gas-phase reaction Si(CH3)3(NHSi(CH3)3) + cyclo[OSiH2OSiH2] → Si(CH3)3(NHSiH2OSiH2OSi(CH3)3), second reactant: a molecular model of a siloxane ring of two Si; surface modeled: silica; transition-state theory with Eckart tunneling on r²SCAN-D4//ωB97X-D3(BJ) (remark: not checked against measurements); log10 rate constant (cm3 molecule-1 s-1, 100 °C, high-P limit) -23.4; log10 rate constant (cm3 molecule-1 s-1, 200 °C, high-P limit) -22.0; log10 rate constant (cm3 molecule-1 s-1, 300 °C, high-P limit) -21.0; log10 rate constant (cm3 molecule-1 s-1, 400 °C, high-P limit) -20.3
single H substituting for one O in amorphous Ga–Zn oxide of composition Ga:Zn = 2:1, averaged across sites, EF at the CBM, relative to half the O₂ and half the H₂ energies; DFT (r2SCAN) (remark: a learned potential made the glass; not checked against measurements); E_f (q = +1) 3.77 eV
dissociative (e,2e) reaction of gas-phase MoOClI leading to neutral MoOI and the Cl⁺ ion; r²SCAN-D4//ωB97X-D3(BJ) (remark: not checked against measurements); thermochemical onset at 0 K 17.52 eV
F-covered diamond(100) at 15.8 F atoms/nm², starting from the clean (2×1) symmetric-dimer surface, removal of one surface atom as CF4(g), 1.01 nm² surface cell; rev-vdW-DF2//r²SCAN+rVV10 (remark: not checked against measurements; an upper bound; r2SCAN+rVV10's magnetism here may be an artefact); energy cost of removal at the easiest site found, with any ligands abstracted from the surface 7.03 eV
interstitial H in amorphous In-Ga-Zn oxide (In:Ga:Zn = 2:2:1); hybrid DFT (HSE06) (remark: a learned potential made the glass; not checked against measurements; leaves out levels buried in the valence band; some of its traps are shallow in r2SCAN, and may ionise in a larger cell); standard deviation over sites of the filled Kohn-Sham defect level (charge -1, as a hydroxyl beside two trapped electrons) 0.30 eV
bixbyite In₂O₃ [Ia3̄, No. 206], In-site Mg, charge 0, spin 1/2, on the In site with 6 O at a mean 2.19 Å, about C2 symmetry, nucleus: In with 6 O at 2.12 to 2.24 Å, 4.99 Å from the atom with the most spin, mean of 2 alike; DD-PBE0 on HSE06 geometries (remark: a lower, rearranged state exists; the isotropic part lacks core polarization); A_iso(¹¹⁵In) -12.4 MHz; axial hyperfine parameter b for indium-115 (with A∥ = a + 2b) 0.49 MHz
hexafluoroacetylacetone (enol) adsorbed on bare θ-TaN(0001), ending in Ta, coverage 1.12 per nm², intact; vdW-DF2 (remark: the surface is metastable, as it has a lower form; at best metastable, as a reacted form is lower in r2SCAN+rVV10); shortest bond from adsorbate O to surface Ta 2.14 Å
wurtzite AlN [P63mc], P on N's site, neutral, 1e20 defects/cm³; r²SCAN + T-matrix and Boltzmann transport (remark: this method missed its lab check); mean phonon-defect scattering rate at 2 THz (mass perturbation only) 0.046 ns⁻¹; mean phonon-defect scattering rate at 3 THz (mass perturbation only) 0.25 ns⁻¹; mean phonon-defect scattering rate at 4 THz (mass perturbation only) 0.88 ns⁻¹; mean phonon-defect scattering rate at 6 THz (mass perturbation only) 6.9 ns⁻¹; mean phonon-defect scattering rate at 8 THz (mass perturbation only) 21 ns⁻¹; mean phonon-defect scattering rate at 12 THz (mass perturbation only) 13 ns⁻¹
Al(MeCp)Cl adsorbed on Al/Sc-terminated Al3Sc(111); RPBE//rev-vdW-DF2 (remark: the same calculation in rev-vdW-DF2 missed its lab check); energy of formation from Al(s), CH₄(g), HCl(g) and H₂(g) 5.75 eV
gas-phase electron-impact dissociative ionization e + CaF₂ → CaF⁺ + F + 2e; ωB97M-V//ωB97X-D3(BJ) (remark: not checked against measurements); thermochemical onset at 0 K 11.77 eV
H-terminated Si₀.₇₅Ge₀.₂₅(001)-(2×1), pseudomorphically strained to Si (−1.0%), reaction SiCl2(g) + H* → SiHCl2* (insertion in a surface bond) at a surface Si atom, 2.36 nm² surface cell; r²SCAN+rVV10 (remark: not checked against measurements; one random arrangement of the alloy); surface reaction barrier from the adsorbed reactant, E_act 0.57 eV; transition-state energy relative to the separated reactants -0.07 eV; activation energy for the back reaction 1.96 eV; overall energy barrier (largest rise from any state to a later one) 0.57 eV
C₂H₄ on the bare iridium (111) surface, adsorbed without dissociation, 0.98/nm²; r²SCAN+rVV10; surface distortion energy 0.15 eV; deformation energy of the adsorbate 1.68 eV; interaction energy of the strained adsorbate and surface in the distortion/interaction analysis -3.28 eV; E_ads,nl (nonlocal dispersion part of the adsorption energy) -0.31 eV; ΔE_ZPE on adsorption 0.05 eV; highest harmonic wavenumber of the adsorbate 3114 cm⁻¹